Computed values

Q: What does rev-vdW-DF2 give for the reaction H2* → 2 H* on Si-terminated Mo3Si(110) precovered with 17.7 H per nm² (1.35 nm² cell) (remark: the layer rearranges into a higher form than its reference, and a lower one may exist; the search may have missed a lower arrangement of the layer)?
A: The d$_{TS}$(H–H) of the breaking bond is 1.70 Å, the transition-state imaginary-mode wavenumber with immobile slab atoms, sign dropped is 365 1/cm, the net adsorbate charge at the transition state from Bader analysis is -0.56 e and the ZPE correction to the forward barrier is -0.09 eV.